Calculated properties

At the r2SCANh level, a neutral nitrogen vacancy (V_N) in HfZr₅N₅ [C2/m] (at the N-rich extreme) shows a formation energy of 3.7 eV.